DFT results

## TiTe2 (P6_3/mmc, no. 194)
rVV10 results
lowest optical phonon frequency at Γ (imaginary shown as negative): 24.61 cm⁻¹